Calculated properties

SG4 gives Ti6CuNi (#123) (remark: doubtful: it includes the strain energy of another functional's geometry) a ΔE_mix vs. P4/mmm Ti3Cu and P4/mmm Ti3Ni of 10.44 meV atom⁻¹.
SG4 predicts that Ti12CuNi3 (I4/mmm) (remark: doubtful: it includes the strain energy of another functional's geometry) has a ΔE_mix vs. P4/mmm Ti3Cu and P4/mmm Ti3Ni of 7.661 meV atom⁻¹.